DFT results

formula & symmetry & system & method & remark & result \\
\hline
polar orthorhombic HfO$_2$ & No. 29 & Ti$_{\mathrm{Hf}}$-H$_{\mathrm{i}}$ complex, charge +2, spin 1/2, about C1 symmetry, nucleus: Ti with 7 O at 1.89 to 2.43 Å and 1 H at 2.33 Å, part of the defect, 2.07 Å from the atom with the most spin & DD-PBE0 on HSE06 geometries & transition-metal guests' couplings missed their lab check; much of the isotropic part may be the PAW potential's error; the electron may be partly the host's own; the orbital term is left out, and may be large & ⁴⁷Ti Fermi contact term a$_{iso}$ 4.50 MHz \\
4H-SiC & No. 186 & O$_{\mathrm{C}}$-Ti$_{\mathrm{Si}}$ complex, 4H polytype, charge +1, spin 1/2, on the hexagonal site of C and the quasi-cubic site of Si, about Cs symmetry, nucleus: Ti with 3 C at 2.00 to 2.14 Å and 1 O at 2.13 Å, part of the defect and with the most spin & HSE06 hybrid DFT & transition-metal guests' couplings missed their lab check; much of the isotropic part may be the PAW potential's error; the orbital term is left out, and may be large & ⁴⁷Ti Fermi contact term a$_{iso}$ 36.0 MHz \\
rutile (TiO$_2$) & - & Ga$_{\mathrm{Ti}}$-Vac$_{\mathrm{O}}$ complex, charge 0, spin 1/2, about C1 symmetry, nucleus: Ti with 6 O at 2.00 to 2.02 Å, with the most spin & r2SCAN on HSE06 geometries & hardly checked against measurements for such a metal; the defect's images may have set the spin's place; much of the isotropic part may be the PAW potential's error; the orbital term is left out, and may be large; in a test radical the isotropic part was over 25% off the all-electron value & ⁴⁷Ti Fermi contact term a$_{iso}$ 8.38 MHz \\
antiferrodistortive SrTiO$_3$ & - & Mn$_{\mathrm{Ti}}$ defect, charge -2, spin 5/2, about Ci symmetry, nucleus: Ti with 6 O at 1.81 to 2.03 Å, 3.88 Å from the atom with the most spin, mean of 4 alike & r2SCAN on HSE06 geometries & hardly checked against measurements for such a metal; some of the distortion may be the host's own; in a test radical the isotropic part was over 25% off the all-electron value & ⁴⁷Ti Fermi contact term a$_{iso}$ -0.25 MHz; dipolar hyperfine constant T for ⁴⁷Ti (A∥ = a$_{iso}$ + 2T) -0.19 MHz \\
2H-AlN & - & Sc$_{\mathrm{Al}}$-Ti$_{\mathrm{Al}}$ complex, charge 0, spin 1/2, about Cs symmetry, nucleus: Ti with 4 N at 1.96 to 2.04 Å, part of the defect and with the most spin & HSE06 hybrid DFT & transition-metal guests' couplings missed their lab check; much of the isotropic part may be the PAW potential's error; the orbital term is left out, and may be large & ⁴⁷Ti Fermi contact term a$_{iso}$ 35.5 MHz \\
monoclinic ZrO$_2$ & - & Hf$_{\mathrm{Zr}}$-Ti$_{\mathrm{Zr}}$ complex, charge -2, spin 1, about C1 symmetry, nucleus: Ti with 7 O at 2.15 to 2.34 Å, part of the defect and with the most spin & r2SCAN on HSE06 geometries & transition-metal guests' couplings missed their lab check; much of the isotropic part may be the PAW potential's error; the orbital term is left out, and may be large; in a test radical the isotropic part was over 25% off the all-electron value & ⁴⁷Ti Fermi contact term a$_{iso}$ 18.8 MHz \\